Compound, Symmetry, Case, Functional, Third-order anharmonic force in classically sampled thermal configurations as a percent of the harmonic force, Percentage of the inverse lifetime of heat-carrying phonons due to four-phonon collisions, Coherence contribution to lattice thermal conductivity in percent
AgCuZnF6, P-31c, at 300 K, r2SCAN, 24, 12, 21
Ca3Rh2Ge3O12 garnet, -, at T = 300 K, r2SCAN, 15, 3, 12
Ca3 Ge3 Mo2 O12, Ia-3d, at T = 600 K, r2SCAN+U, 21, 8, 33
Mn1 Mo1 O6 Te1, P2_12_12, at T = 300 K, r2SCAN+U+rVV10, 14, 14, 19
garnet-type calcium scandium germanate, -, at T = 300 K, r2SCAN, 15, 5, 18
CGGG garnet, -, at T = 600 K, r2SCAN, 21, 6, 29
Ca1 Mo2 O8 Y1, I-4, at T = 300 K, r2SCAN+U, 15, 7, 15
Ag2 Mn1 O6 Te1, R3, at T = 600 K, r2SCAN+U, 21, 21, 30